Computed values

Pd(111)/Ta-terminated TaN(0001) (tungsten carbide type) interface / r2SCAN+rVV10 / metal–substrate distance: 2.24 Å
Ru(0001)/Al-terminated 211 MAX-structured V2AlC(0001) interface / r2SCAN+rVV10 / metal–substrate distance: 2.08 Å
Zn(0001)/spinel-structured MgGa2O4(001) interface / r2SCAN+rVV10 / metal–substrate distance: 2.66 Å
Au(111)/thortveitite-structured Y2Si2O7(110) interface / r2SCAN+rVV10 / metal–substrate distance: 2.42 Å